According to r²SCAN+U, W2O3 [R-3c] has a magnetization M of 0.00 μB per atom. At the r2SCAN level, orthorhombic Ag3ZnO2 (silver zinc oxide) [Pmm2] shows a heat of formation of -0.57 eV atom⁻¹. According to r2SCAN, monoclinic Sr2FeRuO6 (strontium iron ruthenium oxide) [C2/m] has a maximum on-site magnetic moment of 3.78 μ_B, a Js of 0.00 T and an energy gain of the FM state over the most stable alternative spin configuration of -90 meV per magnetic atom. According to r2SCAN, the (011) surface of FeSi [P21/c] has an electron work function of 4.73 eV.